With PBEsol, we obtain for Zn3CdS3Te in R3m, no. 160 a shear modulus (Hill average) of 25.69 GPa, a Young's modulus (Hill average) of 68.13 GPa, an elastic constant C11 of 107.9 GPa, an elastic constant C12 of 50.39 GPa and an elastic constant C13 of 40.12 GPa.